First-principles data

r2SCAN gives Ti vacancy migration in Si2 Ti1 (Fddd) (self-diffusion, lattice parameters ordered a < b < c) a relaxation volume in the lowest-energy state of -3.1 Å3 and a transition-state relaxation volume of 5.4 Å3.

HSE06 predicts that the H(i)-N(i) associate in Ga1 N1 (lowest-energy configuration for each charge state) (remark: the pair may not be bound; not checked against measurements) has a charge-state +2 relaxation volume, Fermi level pinned to the valence band edge of 16.1 Å3, a relaxation volume in charge state +2 with the Fermi level at the conduction band minimum of 28.3 Å3, a linear strain dependence of the formation energy under in-plane biaxial tension on (001), defect charge +2, Fermi level pinned at the valence band edge of -391 meV/%, a minimum ∂E_form/∂ε over orientations, uniaxial tension along [100] with lateral relaxation, charge state +2, Fermi level at Ev of -191 meV/% and an upper limit over orientations of the formation energy vs. tensile strain slope, uniaxial stress along [100], charge +2, Fermi energy at the valence band edge of -75 meV/%.

HSE06 predicts that Co(Ti) in anatase TiO2 (lowest-energy configuration for each charge state) (remark: not checked against measurements) has a charge-state -1 relaxation volume, Fermi level pinned to the valence band edge of 0.7 Å3 and a relaxation volume in charge state -1 with the Fermi level at the conduction band minimum of 0.9 Å3.

r2SCAN predicts that one Ar atom captured by the Ti monovacancy in N1 Ti1 (Fm-3m) (argon with 6 N and 12 Ti in its coordination shell) (remark: rough, from a coarse k-mesh) has a trace of the relaxation volume tensor of 11.6 Å3.